Computed values

According to GFN1-xTB (tight binding), ordered Sn0.1Si0.4Ge0.5 (#119) ((001) biaxial strain, ε∥ = -3.6%, ε⊥ = 0) has a strain-induced change in total energy of 35.97 meV/atom and an average in-plane normal stress (+ tensile, − compressive) of -7.272 GPa.

At the PET-MAD-S 1.6 (machine-learned potential) level, orthorhombic molybdenum hemicarbide (uniaxial [100] strain of +3%, laterally clamped) shows a strain-induced change in total energy of 12.87 meV/atom and a tension-positive uniaxial stress of 10.80 GPa.

According to vdW-DF-C09, beta-gallium monosulfide ((0001) biaxial strain, ε = +2%) has a strain-induced change in total energy of 6.892 meV/atom and an average in-plane normal stress (+ tensile, − compressive) of 2.406 GPa.

At the GFN1-xTB (tight binding) level, zinc-blende Si0.5Ge0.5 (#216) (sheared by +5.4% between the [110] and [001] axes) shows a strain-induced change in total energy of 10.31 meV/atom and a shear component of the stress tensor of 2.608 GPa.

According to rigid-ion Morse (force field), Ba2SnTiO6 (#123) ((001) biaxial strain, ε = +0.8%) has a strain-induced change in total energy of 1.367 meV/atom and an average in-plane normal stress (+ tensile, − compressive) of 2.012 GPa.

At the PBE+D3(BJ) level, ordered WS1.75Te0.25 (#156) (+1.5% [11-20] uniaxial strain) shows a strain-induced change in total energy of 2.719 meV/atom and a tension-positive uniaxial stress of 3.233 GPa.

At the MACE-MPA-0+D3(BJ) (machine-learned potential) level, LuScTa2O8 (P2) (-3% uniaxial strain along [001], other dimensions held) shows a strain-induced change in total energy of 9.750 meV/atom and a tension-positive uniaxial stress of -8.755 GPa.

According to MACE-MPA-0 (machine-learned potential), ordered Mg0.5Zn0.5O (#6) (sheared by +2.25% between the [001] and [010] axes) has a strain-induced change in total energy of 0.758 meV/atom and a shear component of the stress tensor of 0.876 GPa.

At the PET-OMAD-S+D3(BJ) (machine-learned potential) level, Hf2TiS3Se3 (P3m1) (+2.4% biaxial strain in the (0001) plane, other dimensions held) shows a strain-induced change in total energy of 10.85 meV/atom and an average in-plane normal stress (+ tensile, − compressive) of 3.385 GPa.

At the MACE-MPA-0 (machine-learned potential) level, Zr2InB (#194) (sheared by +4.5% between the [11-20] and [1-100] axes) shows a strain-induced change in total energy of 4.230 meV/atom and a shear component of the stress tensor of 1.578 GPa.

At the DFT-PBE level, rutile (titanium(IV) oxide) (+1% [100] uniaxial strain) shows a strain-induced change in total energy of 0.453 meV/atom and a tension-positive uniaxial stress of 1.431 GPa.

At the DFT-PBE level, NbMo3N4 (P-6m2) (+0.5% biaxial strain in the (0001) plane) shows a strain-induced change in total energy of 0.916 meV/atom and an average in-plane normal stress (+ tensile, − compressive) of 3.156 GPa.

At the DFT-PBE level, an ultrathin sheet of BiSbSe2Te (under an in-plane biaxial strain of +3%) shows a strain-induced change in total energy of 12.10 meV/atom and an avg. in-plane σ2D (tension > 0) of 2.078 N/m.

At the DFT-PBEsol level, CoNiGeSi (#11) ((001) biaxial strain, ε = -1.5%) shows a strain-induced change in total energy of 5.200 meV/atom and an average in-plane normal stress (+ tensile, − compressive) of -4.565 GPa.

According to MACE-MPA-0 (machine-learned potential), an ultrathin sheet of BiSbTe3 (under an in-plane biaxial strain of +2.4%) has a strain-induced change in total energy of 7.422 meV/atom and an avg. in-plane σ2D (tension > 0) of 1.420 N/m.

According to SevenNet-l3i5 (machine-learned potential), SrCdZnAs2 (#156) ((0001) biaxial strain, ε = +1%) has a strain-induced change in total energy of 1.286 meV/atom and an average in-plane normal stress (+ tensile, − compressive) of 0.800 GPa.